First-principles data

tetragonal Ag3Ni3Sn2 (#99) (-3.6% (001) biaxial strain, out-of-plane dimension fixed) was studied in r2SCAN meta-GGA, where its avg. NN distance rNN equals 2.611 Å, its shortest Ag–X distance (X in the first shell) equals 2.676 Å and its maximum distance from Ag to its first-shell neighbors equals 2.988 Å. tetragonal NiRu2Sn (#123) was studied in r2SCAN meta-GGA, where its D(E) averaged from about 0.2 eV below to about 0.2 eV above EF equals 0.703 states/eV per atom and its average band velocity magnitude at EF equals 3.358 10⁵ m/s. triclinic FInO3Se (#2) was studied in r2SCAN meta-GGA, where its calculated bandgap equals 3.64 eV. Within MACE-MPA-0 (machine-learned potential), tetragonal Co2Sn3 (#116) (+2% (001) biaxial strain, out-of-plane dimension fixed) is found to have a strain energy of 10.88 meV/atom and an average in-plane stress (tensile positive) of 4.554 GPa.